Task: estimate the ωB97X-D3(BJ) result for the gas-phase ligand exchange Ru(Me-amd)2(CO)2 + BCl3 → Ru(Me-amd)Cl(CO)2 + BCl2N(C(CH3)(NCH3))(CH3) (Me-amd: N,N'-dimethylacetamidinate).
Answer: singlet TS entropy with respect to the isolated reactants (step 1 of 2, 298 K, 1 bar) -218.9 J/(mol K) and ZPE(TS) − ΣZPE(separated reactants) for step 1 of 2 on the singlet path 10.0 kJ/mol